Computed values

Formula & Space group & System & Method & Remark & Result \\
\hline
dissociation step *MoO(CH3)F3 → *MoOF3 + *CH3 on the (110) facet of Mo & - & - & RPBE//rev-vdW-DF2 & - & activation energy (Ea) relative to the adsorbed reactant state 0.36 eV \\
hydrolysis of the V–O bond in the V2O5 cluster model VO(OH)2-OVO(OH)2 by H2O in aqueous solution & - & hydrolysis in pure H₂O, 3 explicit waters in addition to the reactants & ωB97M-V/SMD//B3LYP-D4 & this method missed its lab check; the metal has fewer neighbors than in many solids, so may react far more easily than its film; the metal may hold too few waters; ωB97M-V's barriers on metals are below measured ones; forms with a further bridge, which can be much lower, were left out & electronic part (gas phase) of the Gibbs activation barrier at 25 °C 68.3 kJ mol⁻¹; continuum solvation term of the activation Gibbs energy ΔG‡ at 25 °C -74.0 kJ mol⁻¹; zero-point correction to the Gibbs free energy barrier at 25 °C 17.5 kJ mol⁻¹; thermal contribution to the activation enthalpy (excluding zero-point energy) at 25 °C -7.0 kJ mol⁻¹; entropic contribution (−TΔS‡) to the Gibbs free energy of activation at 25 °C 62.6 kJ mol⁻¹ \\
a-In–Ga–Zn–O with cation ratio In:Ga:Zn = 1:1:2 & - & O atom (bonded to 4 Zn at 1.90 to 1.97 Å), no defects, quench #3 & HSE06 on r2SCAN geometries & such values missed their lab check; a learned potential made the glass & electric quadrupole coupling constant C_Q of the O-17 nucleus -2.62 MHz \\
B/P co-doped amorphous silica (3 B and 2 P per 14 Si, Si28B6P4O75 supercell) & - & reaction P-O + H2 → P-H + H-O of one molecule with one P-O bond, for one 1.56 Å bond taken as typical, with O (linking 1 P and 1 Si at 143°) displaced from the attacked P (4-fold coordinated by O) & r2SCAN+rVV10 & this method missed its lab check on reaction energies; the glass is a bond-switching model & ΔG of reaction at 25 °C, 1 bar per gas 1.09 eV; ΔG of reaction at 400 °C, 1 bar per gas 1.59 eV; ΔG of reaction at 900 °C, 1 bar per gas 2.26 eV \\
interstitial O at the asymmetric 77° grain boundary (9 -5 -4 -3)/(-3 8 -5 -7) in hcp Ru & - & site ranked 2 of 116 from the most stable by a learned potential, 1.09 solute atoms per nm² & GGA-PBEsol & not checked against measurements & segregation energy E_seg, referenced to the lowest-energy site in bulk Ru (negative means segregation is favorable) -2.43 eV \\
copper (Cu) & No. 225 & Fe dissolved & optB86b-vdW on r2SCAN geometries & the same calculation in r2SCAN missed its lab check on differences between solutes & Q_vac (equilibrium, from the most stable site) 1.92 eV \\
indium monophosphide (InP) & No. 216 & periodically ordered alloy containing 1 Ga_In per 8 In lattice sites, neutral In7GaP8 supercell, space group F-43m, (111)[11-2] shear, all other stress components relaxed & r²SCAN & - & true (Cauchy) shear stress when sheared by 21% 3.98 GPa; true (Cauchy) shear stress when sheared by 24.5% 4.31 GPa; true (Cauchy) shear stress when sheared by 28% 4.57 GPa; true (Cauchy) shear stress when sheared by 31.5% 4.78 GPa; true (Cauchy) shear stress when sheared by 35% 4.92 GPa; true (Cauchy) shear stress when sheared by 38.5% 4.96 GPa \\
[TeOF5(OH)]2- in aqueous media & - & pentagonal bipyramidal, S = 0 & B3LYP-D4/C-PCM with 12 explicit outer waters & - & mean Te–F bond distance 2.048 Å; average Te–O(oxo) bond length 1.840 Å; mean Te–O(hydroxido) bond length 1.912 Å; number of solute–H···OH₂ hydrogen bonds to the outer waters 1; number of hydrogen bonds accepted from outer-sphere water molecules 8 \\
Mo3Al & Pm-3n & Ni on Al's site & RPBE & not checked against measurements & ΔEf relative to the most stable Ni site (Mo-rich limit set by E_f = 0 for a native defect) 0.00 eV; ΔEf relative to the most stable Ni site (Al-rich limit set by E_f = 0 for a native defect) 0.85 eV; defect formation energy relative to the lowest-energy Ni site, with chemical potentials halfway between their extremes 0.00 eV \\
hydrogen–vacancy complex (one H in V_O) in amorphous InGaZnO4 quenched at a rate of 3 K ps⁻¹ & - & averaged over sites & HSE06 (relaxed in HSE06) + transition-state theory with r2SCAN prefactors & a learned potential made the glass; not checked against measurements; in r2SCAN it would probably ionise first at some sites & log10 of the hop rate (s⁻¹) for the lowest-barrier jump of metal-bound H to form a hydroxyl, charge state +1, 100 °C -3.5; log10 of the hop rate (s⁻¹) for the lowest-barrier jump of metal-bound H to form a hydroxyl, charge state +1, 250 °C 1.4; log10 of the hop rate (s⁻¹) for the lowest-barrier jump of metal-bound H to form a hydroxyl, charge state +1, 400 °C 4.1 \\
the gas-phase ion-pair formation e⁻ + In(OMe)3 → In(OMe)2⁻ + OCH3⁺ (rearranged) + e⁻ & - & - & CCSD(T)//ωB97X-D3(BJ) & not checked against measurements & thermochemical threshold at 0 K 7.48 eV \\
conversion of aqueous [Co(H2O)6]²⁺ to [Co(C2H2N3)(H2O)5]⁺ by uptake of C2H2N3⁻ and loss of H2O & - & ligand, in any protonation state: 1,2,3-triazole & ωB97M-V/C-PCM//B3LYP-D4 with no outer waters & the same calculation in ωB97M-V/SMD missed its lab check & log10 of the association constant at 25 °C 11.4 \\
elementary step CH2N* → CH2* + N* over the silicon-terminated (021) facet of C49-phase TiSi2 (axis convention a < c < b) & - & - & rev-vdW-DF2 & this method missed its lab check & activation energy (Ea) relative to the adsorbed reactant state 0.88 eV \\
a-In–Ga–Zn–O with cation ratio In:Ga:Zn = 2:3:1 & - & Zn atom (bonded to 5 O at 1.97 to 2.31 Å), no defects, quench #1 & HSE06 on r2SCAN geometries & such values missed their lab check; a learned potential made the glass & ⁶⁷Zn C_Q -18.2 MHz \\
OSG network (SiCOH) of composition Si27C18O45H54 with 1.5 silicon atoms per CH3 group & - & one triplet O2 molecule & rev-vdW-DF2 on r2SCAN+rVV10 geometries & not checked against measurements; the glass is a bond-switching model; the search can miss sites where the gas takes an electron or reacts; in some cells what the saddle joins is unconfirmed, or the top is approximate, as no saddle converged, or the gas only turns or shifts at the saddle & activation energy for permeation, from the gas phase to the top of the easiest path through the glass (median of 5 cells) 0.17 eV; median diffusion barrier over 5 cells (highest point on the lowest-barrier path through the glass, relative to the lowest-energy site) 0.40 eV \\
(OH + H)/Si(100)-(2×1) (1 OH and 1 H per dimer, all OH on the same side of the row) & - & reaction MoO2Cl2 → MoOCl2(H)* + O* (in which the surface's Si-Si bond parts, with what it took from the surface in brackets), cell footprint 1.18 nm², gas pressure set to 10 Pa & transition-state theory on HSE06-D3(BJ)//r2SCAN+rVV10 & r2SCAN+rVV10 missed its lab check on sticking probabilities; with estimated vibrations & log10 of the rate constant from the adsorbed state in s⁻¹ at 250 °C 2.7 \\
β-gallium sesquioxide & - & substitutional F on the O site neighboring a vacant Ga site, charge 0, spin 1, on the Ga site with 4 O at a mean 1.84 Å and the O site with 3 Ga at a mean 1.91 Å, about C1 symmetry & r2SCAN on HSE06 geometries & - & integrated spin density summed over all F sites 0.00 electrons; integrated spin density summed over all Ga sites -0.05 electrons; integrated spin density summed over all O sites 2.05 electrons \\
gaseous SnH2(OMe)2 & - & name: dihydridodimethoxotin & ωB97M-V without VV10//ωB97X-D3(BJ) & not checked against measurements & static electronic polarizability (αxx + αyy + αzz)/3 10.8 Å³ \\
ZnTe & F-43m & In on Zn's site & r2SCAN+rVV10 & - & no. of unpaired e⁻ (charge +1) 0.0; no. of unpaired e⁻ (charge 0) 1; no. of unpaired e⁻ (charge -1) 0.0 \\
post-abstraction complex for InF3 + H → InF2 + HF (gas phase) & - & doublet state & PBE0-D3(BJ)//ωB97X-D3(BJ) & not checked against measurements & ΔH(298 K) relative to separated reactants -192.3 kJ mol⁻¹ \\
a-Si3N4 surface bearing 4.3 NH2 groups and 4.3 NH groups per nm² & - & reaction N-H* + butanal → N-(butanal·H)*, 1.16 nm² supercell & optB88-vdW//r2SCAN+rVV10 & not checked against measurements; includes a surface proton's move; its edge-sharing tetrahedra may be unusually reactive; one patch of a glass that a learned potential made; the slab has a lower form & reaction energy with the products still adsorbed and the surface annealed, referenced to the separated reactants -0.24 eV \\
germanium (Ge) & - & migration of the Be interstitial, path: the lowest for long-range travel, charge +2 & GGA-PBEsol & the same calculation in r2SCAN missed its lab check & migration volume ΔVm = ∂Em/∂P -2.8 Å³; biaxial strain sensitivity of the activation energy for migration, (001) plane, tension positive 14 meV/%; change in migration barrier per unit tensile strain, uniaxial stress along [110] 7 meV/% \\
RuH2(PF3)* → RuH(PF3)* + H* on the Al-terminated RuAl(100) surface & - & - & harmonic transition-state theory on RPBE//rev-vdW-DF2 & - & lg(k_fwd/s⁻¹) at 200 °C 2.5; lg(k_fwd/s⁻¹) at 300 °C 4.5; lg(k_fwd/s⁻¹) at 400 °C 5.9; log10 of the reverse reaction rate per site in s⁻¹ at unit coverages and 300 °C 10.0 \\
clean RuO2(110) & - & H2 adsorbed, 1.18 nm² supercell & r2SCAN+rVV10 & r2SCAN+rVV10's magnetism here may be an artefact & shortest hydrogen–ruthenium distance, from the molecule to the surface 1.93 Å; maximum H–H bond extension Δr/r0 in the molecule on adsorption 6 %; net QTAIM (Bader) charge of the adsorbed species 0.06 e \\